Calculated properties

orthorhombic CoCuSi2 (Pmn2_1, orthorhombic) | PBEsol | formation energy -0.30 eV per atom
orthorhombic TaNbW2Mo2 (Amm2, orthorhombic), (010) surface plane, slab thickness = 9.0 Å | PBE | density of states within about 0.2 eV of the Fermi level 0.781 states/eV per atom
monoclinic BiS2 (C2/m, monoclinic), (001) surface plane, slab thickness = 22.0 Å | PBE | calculated smallest direct gap 1.377 eV
monoclinic NbMoS4 (Cm, monoclinic), freestanding sheet, 3L | LDA | density of states within about 0.2 eV of the Fermi level 0.503 states/eV per atom
fcc In, (001) surface plane, slab thickness = 12.0 Å | PBE | mean distance to the nearest neighbour 3.375 Å | distance between the film's outermost nuclei 9.554 Å | shortest distance between two atoms 3.372 Å
rhombohedral NbBSi2 (R3m, rhombohedral) | PBEsol | formation energy 0.03 eV per atom
orthorhombic ordered Sn0.5Ge0.5O2 (Cmmm, orthorhombic) | HSE06+D3(BJ)-ATM | calculated band gap 2.84 eV
Ga2AlBi3 (I-4m2), (100) surface, 9.0 Å film | MACE-MPA-0 (machine-learned potential) | surface energy 0.32 J/m²
tetragonal ordered Zr0.5Ti0.5N (P4/mmm, tetragonal), (110) surface plane, slab thickness = 8.9 Å | r2SCAN (remark: doubtful: it includes the strain energy of another functional's geometry) | surface energy 1.47 J/m²
Hf3TiMo2N6 (P-62m) | LDA | formation energy -1.65 eV per atom
Rb2LiInCl6 (R-3m) | r2SCAN | mean electron effective mass 0.81 electron masses
Pb3SnI8 (P2/m) | PBE+D3(BJ) | hole mass (harmonic mean over directions) 1.041 m_e | shear modulus (Hill average) 6.42 GPa | Young's modulus (Hill average) 16.60 GPa | Poisson's ratio (Hill average) 0.294